According to r2SCAN meta-GGA, an added Na atom in a-HfSiO$_{4}$ (charge +1, mean over cells) (remark: a learned potential made the glass) has a Q$_{Bader}$(Na) at the saddle point of the migration path of 0.88 e, a net spin moment at the migration saddle point of 0.0 μ_B, a shortest interatomic distance to Na at the migration transition state of 2.14 angstrom and a strain energy of the amorphous host at the migration saddle point of 0.76 eV.
According to r2SCAN meta-GGA, Na on Rh's site in RhSi in Pnma has a Bader charge on Na of 0.75 e, a local magnetic moment on Na of 0 μ_B, a trace of the relaxation volume tensor of 7.8 Å3, a minimum Na-Si distance of 2.54 angstrom and a minimum Na-Rh distance of 2.81 angstrom.
According to r2SCAN meta-GGA, the $\mathrm{Al_{Mg}}$–$\mathrm{Na_{Mg}}$ pair in B1 MgO (charge 0, atom: Na with 6 O at 2.21 to 2.22 Å, part of the defect) has a net Bader charge on Na in the ground state of 0.82 e.